monoclinic Ba5In2Sn5 (C2/m)
functional: DFT-r2SCAN
first-neighbor distance r(In–Sn): 2.94 Å
distance between nearest tin atoms: 3.34 Å
first-neighbor distance r(Ba–In): 3.43 Å
first-neighbor distance r(Ba–Sn): 3.52 Å

monoclinic Ni2Al (C2/m)
functional: DFT-r2SCAN
Ni 3d partial density of states at the Fermi level per eV per Ni atom: 0.50
Al 3p partial density of states at the Fermi level per eV per Al atom: 0.19

orthorhombic Ir5PdAl6 (Cmmm)
functional: DFT-r2SCAN
Ir 5d partial density of states at the Fermi level per eV per Ir atom: 0.36
Pd 4d partial density of states at the Fermi level per eV per Pd atom: 0.39
Al 3p partial density of states at the Fermi level per eV per Al atom: 0.14

trigonal EuGe3I8 (P3m1)
functional: r²SCAN+rVV10
V/N: 37 Å^3/atom

tetragonal Pt3AuZn2 (P4/mmm)
functional: DFT-r2SCAN
density of states at the Fermi energy including spin-orbit interaction: 0.32 per eV per atom

rhombohedral Gd3BiRu4O14 (R-3m)
functional: DFT-r2SCAN
electric field gradient (EFG) Vzz at gadolinium nuclei: -24.9 ×10²¹ V/m²
EFG asymmetry (Gd): 0.09
size of the Gd NMR quadrupolar coupling CQ: 766 MHz
frequency of the uppermost Gd NQR line: 383 MHz
electric field gradient (EFG) Vzz at bismuth nuclei: -11.3 ×10²¹ V/m²
EFG asymmetry (Bi): 0.63

tetragonal La2AuSn8 (P4/mmm)
functional: DFT-r2SCAN
electron occupation of the 5d subshell per lanthanum atom: 2.3
DOS-weighted average of E − EF over occupied La 5d states: -2.90 eV
electron occupation of the 4f subshell per lanthanum atom: 0.2
DOS-weighted average of E − EF over occupied La 4f states: -1.30 eV
electron occupation of the 5d subshell per gold atom: 9.6
DOS-weighted average of E − EF over occupied Au 5d states: -5.35 eV

triclinic C36H28N2NiO2 (P-1)
functional: r²SCAN+rVV10 shifted to the HSE06 gap
real part of the refractive index at 589 nm with the electric field 60° off the b axis: 1.63
index of refraction at 27° to the a-axis for a wavelength of 589 nm: 2.14
real part of the refractive index at 589 nm with the electric field 34° off the b axis: 2.30

orthorhombic CsKPbO3 (Cmcm)
functional: DFT-r2SCAN
first-neighbor distance r(Pb–O): 2.04 Å
first-neighbor distance r(K–O): 2.56 Å
first-neighbor distance r(Cs–O): 3.11 Å

tetragonal Ca6As3O2 (I4/mmm)
functional: DFT-r2SCAN
width of the energy range where the principal components of Re ε differ in sign: 0.00 eV
absorptive part ε2 of the interband dielectric function averaged from 800 to 2500 nm: 5.4

KHg2VBr8 (P-1)
functional: DFT-HSE06
theoretical electronic band gap: 2.5 eV

3C-SrIrO3
functional: DFT-r2SCAN
electric field gradient (EFG) Vzz at strontium nuclei: -4.82 ×10²¹ V/m²
EFG asymmetry (Sr): 0.96
size of the Sr NMR quadrupolar coupling CQ: 35.6 MHz
frequency of the uppermost Sr NQR line: 5.46 MHz

orthorhombic TeSeBr (Cmcm)
functional: r²SCAN+rVV10
first-neighbor distance r(Te–Se): 2.68 Å
first-neighbor distance r(Te–Br): 2.85 Å

trigonal K3Cd2PdF9 (P-3m1)
functional: DFT-r2SCAN
ab-plane effective electron mass: 2.2 m_e
conduction-band effective mass along c: 3.8 m_e

KPrGeSe4 (P21)
functional: r²SCAN+rVV10
VB1–VB2 splitting: 0.12 eV

Y2Au3Al4Si (P-4m2)
functional: DFT-r2SCAN
real part of the dielectric constant at a wavelength of 633 nm: 0.93
ε2 at 633 nm: 18

Pu3O5N (C2/c)
functional: r²SCAN+U
Pu 6d partial density of states at the Fermi level per eV per Pu atom: 0.003
Pu 5f partial density of states at the Fermi level per eV per Pu atom: 0.057
N 2p partial density of states at the Fermi level per eV per N atom: 0.054
O 2p partial density of states at the Fermi level per eV per O atom: 0.006

tetragonal germanium phosphide
functional: DFT-r2SCAN
reflectivity at 450 nm: 58 %
reflectivity at 550 nm: 48 %
reflectivity at 633 nm: 51 %
reflectivity at 650 nm: 52 %

monoclinic Sr2Cu2In (C2/c)
functional: DFT-r2SCAN
plasma frequency: 3.00 eV
RMS Fermi velocity: 3.53 ×10⁵ m/s
λ × ρ0: 21.4 ×10⁻¹⁶ Ω m²
smallest intraband plasma frequency: 2.75 eV
maximum plasma energy ħω_p: 3.43 eV
product of bulk resistivity and mean free path (ρ0λ) along the optimal axis: 17.7 ×10⁻¹⁶ Ω m²

orthorhombic LaCrS3 (Pnma)
functional: DFT-r2SCAN
average Bader volume per La atom: 19.7 Å³
average Bader volume per Cr atom: 9.9 Å³
average Bader volume per S atom: 23.2 Å³

orthorhombic CaMg2VF8 (Cmmm)
functional: r²SCAN+U
conduction-band effective mass along c: 0.55 m_e
electron effective mass along the a axis: 0.56 m_e
electron effective mass along the b axis: 0.57 m_e

tetragonal Hf5MoZn4 (P4/mmm)
functional: DFT-r2SCAN
rigidity modulus: 60.5 GPa
Young's modulus E: 157 GPa
ν: 0.30
density: 11.6 g cm⁻³
bulk modulus under hydrostatic loading: 129 GPa
A^U: 0.58

monoclinic Mg4Ag3In2 (C2/m)
functional: DFT-r2SCAN
width of the energy range where the principal components of Re ε differ in sign: 0.00 eV
absorptive part ε2 of the interband dielectric function averaged from 800 to 2500 nm: 57

cubic PbMnF6 (Fm-3m)
functional: r²SCAN+U
V/N: 19 Å^3/atom